First-principles data

Task: estimate the transition-state theory on optB88-vdW//r²SCAN+rVV10 (no better than guessing on published processes) result for the initial uptake of RuO4 after the inhibitor iodoethane (100 Pa; a full layer wherever it stays) on clean Ru(0001) surface versus an a-SiO2 surface with 4.1 OH groups per nm² (precursor at 10 Pa) (remark: r2SCAN+rVV10 missed its lab check on sticking probabilities; first steps on ideal surfaces, not a film's selectivity; one patch of a glass that a learned potential made; the limits are for a further step that takes 1 s or no time; the slab has a lower form; this approach missed its lab check on selectivity; uptake on Ru(0001) may be too high).
Answer: lower limit of the common logarithm of the Ru(0001)-to-SiO2 uptake-rate ratio at 150 °C 10.1, lower limit of the common logarithm of the Ru(0001)-to-SiO2 uptake-rate ratio at 250 °C 9.0, lower limit of the common logarithm of the Ru(0001)-to-SiO2 uptake-rate ratio at 350 °C 8.2, maximum log10 ratio of uptake rates, Ru(0001) over SiO2, at 150 °C (upper bound) 22.2, maximum log10 ratio of uptake rates, Ru(0001) over SiO2, at 250 °C (upper bound) 21.1 and maximum log10 ratio of uptake rates, Ru(0001) over SiO2, at 350 °C (upper bound) 20.3